rutile SnO2 in P42/mnm, Cd on Sn's site, charge 0, spin 1, about D2h symmetry, nucleus: Sn with 6 O at 2.06 Å, 3.72 Å from the atom with the most spin, mean of 4 alike by r²SCAN on HSE06 geometries (remark: the isotropic part lacks core polarization) => a_iso(¹¹⁹Sn) 11.6 MHz, anisotropic part (A∥ − a)/2 of the ¹¹⁹Sn hyperfine interaction -0.26 MHz